DFT results

Crystal  Symmetry  Method  Remark  Result
Ga8P3NAs4  No. 160  GFN1-xTB (tight binding)  -  second-order elastic constant C44 30.21 GPa; Poisson's ratio from the Hill-averaged bulk and shear moduli 0.278; empirically estimated Vickers hardness 5.034 GPa; polycrystalline longitudinal sound velocity 4.877 km/s; transverse wave speed c_T in a polycrystalline solid 2.704 km/s; Debye characteristic temperature from elastic data 320.3 K
LiCuF2  No. 123  SevenNet-0 (machine-learned potential)  doubtful: it relaxed to a cell whose proportions differ from the given one's by over 8%  second-order elastic constant C44 19.75 GPa; Poisson's ratio from the Hill-averaged bulk and shear moduli 0.408; polycrystalline longitudinal sound velocity 4.615 km/s; transverse wave speed c_T in a polycrystalline solid 1.823 km/s; Debye characteristic temperature from elastic data 282.0 K